An Ir$_\text{C}$ center in diamond (carbon) (defect charge -1, concentration 1e20 cm⁻³, carrier-phonon scattering not included) was studied in PBEsol (partly with r2SCAN force constants) + T-matrix and Boltzmann transport (remark: the same calculation in r2SCAN missed its lab check on dopants that give free carriers; from a small supercell, whose images affect the defect strongly; the force constants are rough), where its lattice thermal conductivity κ$_L$ at 300 K in the mass-only approximation for defect scattering equals 492 W/m-K and its phonon thermal conductivity at 300 K with defect-induced force-constant changes but no mass difference equals 537 W/m-K.